Calculated properties

| formula | case | method | remark | ΔΔE_TS (covered − clean, each vs. gas phase) [eV] |
|---|---|---|---|---|
| dissociation of adsorbed H2 into 2 H adatoms on Mo(110) with PF3 preadsorbed at 3.6 nm⁻² | 1.12 nm² cell | RPBE//rev-vdW-DF2 | the clean surface's value is doubtful | 0.06 |
| surface reaction HI_ad → H_ad + I_ad on Ru(0001) in the presence of 11.8 preadsorbed F per nm² | 1.02 nm² cell | RPBE//rev-vdW-DF2 | the clean surface's value is doubtful | 1.21 |
| surface reaction N2O(ads) → NO(ads) + N(ads) on Cp-covered Ir(111) (1.9 Cp nm⁻²) | 1.61 nm² cell | r2SCAN+rVV10//rev-vdW-DF2 | the same calculation in rev-vdW-DF2 missed its lab check on clean surfaces' barriers; the layer has a lower arrangement that the search missed; the barrier may be too high, as the path starts above the reactants' lowest state; counts from the reactant's rearranged layer; the top may be too high, as its layer is in a higher form than the reactant's; the clean surface's cell may differ in width | 0.13 |
| reaction Ni(iPr-dad)2* → Ni(CH3CH(CH3)NCHCHNC(CH3)CH3)(iPr-dad)* + H* on Ni/Si-terminated NiSi(111) precovered with 0.6 iPr-dad per nm² | 1.54 nm² cell, iPr-dad: 1,4-diisopropyl-1,4-diazabutadiene | rev-vdW-DF2 | this method missed its lab check on clean surfaces' barriers | 1.13 |
| the reaction Rh(MeCp)(chd)* → Rh(cyclo[CH2CHCHCHCHCH])(MeCp)* + H* on Rh(211) precovered with 7.9 O per nm² | 1.78 nm² cell, chd: 1,3-cyclohexadiene | RPBE//rev-vdW-DF2 | the surface itself rearranges; the layer rearranges into a higher form than its reference, and a lower one may exist; it binds differently on the clean surface; the clean surface's value is doubtful | 3.82 |